1. monoclinic ordered In$_{0.75}$Ga$_{0.25}$Se [Cm, monoclinic], isolated sheet, 1L: PBEsol+D3(BJ) (remark: doubtful) conduction band minimum below the vacuum level 4.49 eV
2. Ti2HfMoC4 [P2/m]: r²SCAN near-Fermi-level density of states (DOS, window half-width ≈ 0.4 eV) 0.339 states/eV per atom